Simulation summary

When a surface Cu atom (bonded to 9 Cu, and to Sn of the adsorbate; 0.1 Å below the adsorbate-free surface's top heavy atom) beside reacted SnI4 (split into I2Sn (on Cu) and 2 × I (on Cu)) on clean Cu(111) surface (θ = 1.14 nm⁻²) is calculated with RPBE ΔSCF on r2SCAN+rVV10 geometries (remark: its lab check passed, but had no case like this; other products may be lower), the Fermi-referenced Cu 2p3/2 XPS binding energy calibrated to a single measured peak is 933.03 eV and the Cu 2p3/2 chemical shift referenced to the substrate's own Cu 2p3/2 line is 0.22 eV.